V_O near the a-ZrO$_2$/a-Al$_2$O$_3$ interface, a-Al$_2$O$_3$ side, 5.2 Å from interface 2, site with 3 Al nearest neighbors
functional: HSE06
remark: one site in one model; a metastable level; a lower structure may be missing; this method missed its lab check; includes rebonding
vertical transition level relative to the a-ZrO$_2$ valence band maximum, q = +1 → +2: 0.99 eV
Franck-Condon shift in the final state of the +1 → +2 charge transition: 3.10 eV
mass-weighted displacement ΔQ between charge states +2 and +1: 12.7 amu^½ Å